Simulation summary

MgSnSi₂O₆, two-dimensional structure by HSE06+BSE => lowest direct exciton binding energy 1.886 eV, first bright exciton energy EX 2.914 eV
VSe₂H, two-dimensional structure by HSE06+BSE => lowest direct exciton binding energy 0.556 eV, first bright exciton energy EX 2.063 eV
GaSe, two-dimensional structure by HSE06+BSE => lowest direct exciton binding energy 0.542 eV
A-type Y₂O₃ by G0W0+BSE => lowest direct exciton binding energy 0.680 eV, first bright exciton energy EX 6.311 eV, index of refraction n at a wavelength of 589 nm accounting for electron-hole attraction 2.012; vs experimental value: Y2O3 (Ia-3): refractive index = 1.892 (n_infinity, electronic long-wavelength limit)
orthorhombic InVO₄ [Cmcm, orthorhombic] by HSE06+BSE => lowest direct exciton binding energy 1.049 eV, first bright exciton energy EX 3.745 eV, index of refraction n at a wavelength of 589 nm accounting for electron-hole attraction 2.104
monoclinic ordered BaMo₀.₅W₀.₅O₄ [P2/c, monoclinic], (2+2) SL by HSE06+BSE => lowest direct exciton binding energy 2.073 eV, first bright exciton energy EX 4.499 eV, index of refraction n at a wavelength of 589 nm accounting for electron-hole attraction 1.949